Computed values

Mg3SnSTe2Se (Cm) by DFT (PBEsol) → median optical transition energy E_med 3.538 eV, E_mix (ref. Mg3SnSSe3 and Mg3SnSTe3, both Cm) 18.49 meV/atom
LaAgSeSO8 (P3m1) by HSE06 hybrid DFT → median optical transition energy E_med 12.40 eV
MgZnAg4Si2S8 (Amm2) by HSE06 hybrid DFT → median optical transition energy E_med 7.523 eV, E_mix (ref. MgAg2SiS4 and ZnAg2SiS4, both I-42m) 2.513 meV/atom
BaGa2B2O7 (R32) by HSE06 hybrid DFT → median optical transition energy E_med 13.03 eV
orthorhombic Y2Ga4ScAlN8 (Amm2, orthorhombic) by SCAN0 → median optical transition energy E_med 8.411 eV
rhombohedral In3WO3F3 (R3, rhombohedral) by DFT (PBEsol) → median optical transition energy E_med 3.909 eV, hole effective mass (harmonic mean over directions) 1.066 m0
cubic rhodium bismuth sulfide RhBiS (P2_13, cubic) by DFT (PBEsol) → median optical transition energy E_med 1.886 eV
Li2AgPSe4 (I-42m) by HSE06 hybrid DFT → median optical transition energy E_med 6.552 eV, E_mix (ref. Li3PSe4 and Ag3PSe4, both I-42m) -10.26 meV/atom